RhPt8Ga6 (No. 148) by DFT (r2SCAN) => number of 4p electrons per gallium atom in filled states 2.2, gallium 4p band centre (filled states only, Fermi level at zero) -4.92 eV
Sr2Rh3PdSn4 (No. 115) by DFT (r2SCAN) => number of 5p electrons per tin atom in filled states 2.8, tin 5p band centre (filled states only, Fermi level at zero) -2.96 eV
Cu10Mn2Sb4S13 (No. 121) by DFT (r2SCAN) => number of 3d electrons per copper atom in filled states 9.7, occupied Cu 3d band center relative to the valence band maximum -2.03 eV, number of 3d electrons per manganese atom in filled states 5.4, occupied Mn 3d band center relative to the valence band maximum -3.69 eV, number of 5s electrons per antimony atom in filled states 1.7, occupied Sb 5s band center relative to the valence band maximum -9.45 eV
Rb3RuCl7 (No. 127) by r2SCAN+rVV10 => number of 4p electrons per rubidium atom in filled states 6.0, occupied Rb 4p band center relative to the valence band maximum -9.52 eV, number of 4d electrons per ruthenium atom in filled states 6.2, occupied Ru 4d band center relative to the valence band maximum -3.45 eV, number of 3p electrons per chlorine atom in filled states 5.5, occupied Cl 3p band center relative to the valence band maximum -2.36 eV
MnInF5 (Immm) by r2SCAN+U => number of 2p electrons per fluorine atom in filled states 5.6, occupied F 2p band center relative to the valence band maximum -3.74 eV
Ag2IrO4 (No. 12) by DFT (r2SCAN) => number of 4d electrons per silver atom in filled states 9.6, silver 4d band centre (filled states only, Fermi level at zero) -3.38 eV, number of 5d electrons per iridium atom in filled states 6.3, iridium 5d band centre (filled states only, Fermi level at zero) -4.63 eV, number of 2p electrons per oxygen atom in filled states 4.9, oxygen 2p band centre (filled states only, Fermi level at zero) -4.25 eV
TlAg2RhF6 (No. 148) by DFT (r2SCAN) => number of 4d electrons per rhodium atom in filled states 7.1, occupied Rh 4d band center relative to the valence band maximum -2.00 eV, number of 2p electrons per fluorine atom in filled states 5.6, occupied F 2p band center relative to the valence band maximum -4.67 eV
CrAs2 (No. 12) by DFT (r2SCAN) => number of 3d electrons per chromium atom in filled states 5.1, chromium 3d band centre (filled states only, Fermi level at zero) -2.11 eV, number of 4s electrons per arsenic atom in filled states 1.7, arsenic 4s band centre (filled states only, Fermi level at zero) -11.06 eV, number of 4p electrons per arsenic atom in filled states 3.4, arsenic 4p band centre (filled states only, Fermi level at zero) -3.66 eV
La2Ag2Al3 (No. 63) by DFT (r2SCAN) => number of 3p electrons per aluminum atom in filled states 2.3, aluminum 3p band centre (filled states only, Fermi level at zero) -1.91 eV
Ba3Fe2TcO9 (P-3m1) by r2SCAN+U => number of 2p electrons per oxygen atom in filled states 5.1, oxygen 2p band centre (filled states only, Fermi level at zero) -3.36 eV
BaAu2P4 (No. 70) by DFT (r2SCAN) => number of 5p electrons per barium atom in filled states 6.0, occupied Ba 5p band center relative to the valence band maximum -14.11 eV, number of 5d electrons per gold atom in filled states 9.6, occupied Au 5d band center relative to the valence band maximum -4.83 eV, number of 3p electrons per phosphorus atom in filled states 3.7, occupied P 3p band center relative to the valence band maximum -3.96 eV
CuSeO4 (No. 20) by r2SCAN+U => number of 3d electrons per copper atom in filled states 9.2, occupied Cu 3d band center relative to the valence band maximum -3.03 eV, number of 4p electrons per selenium atom in filled states 1.4, occupied Se 4p band center relative to the valence band maximum -5.61 eV, number of 2p electrons per oxygen atom in filled states 4.9, occupied O 2p band center relative to the valence band maximum -2.53 eV
CaPdPtIn (F-43m) by DFT (r2SCAN) => number of 4d electrons per palladium atom in filled states 9.5, palladium 4d band centre (filled states only, Fermi level at zero) -2.83 eV, number of 5d electrons per platinum atom in filled states 9.3, platinum 5d band centre (filled states only, Fermi level at zero) -2.98 eV, number of 5s electrons per indium atom in filled states 1.3, indium 5s band centre (filled states only, Fermi level at zero) -5.95 eV
Y2Pd6Si (R-3m) by DFT (r2SCAN) => number of 4d electrons per yttrium atom in filled states 1.8, yttrium 4d band centre (filled states only, Fermi level at zero) -3.17 eV, number of 4d electrons per palladium atom in filled states 9.3, palladium 4d band centre (filled states only, Fermi level at zero) -3.54 eV, number of 3p electrons per silicon atom in filled states 2.8, silicon 3p band centre (filled states only, Fermi level at zero) -4.37 eV
Li4Ni2(HPO4)3(PO4) (No. 1) by r2SCAN+U => number of 3d electrons per nickel atom in filled states 8.1, occupied Ni 3d band center relative to the valence band maximum -2.59 eV, number of 1s electrons per hydrogen atom in filled states 0.3, occupied H 1s band center relative to the valence band maximum -8.02 eV, number of 3p electrons per phosphorus atom in filled states 1.1, occupied P 3p band center relative to the valence band maximum -5.15 eV
MnSn2F6 (No. 15) by r2SCAN+U+rVV10 => number of 2p electrons per fluorine atom in filled states 5.7, occupied F 2p band center relative to the valence band maximum -4.41 eV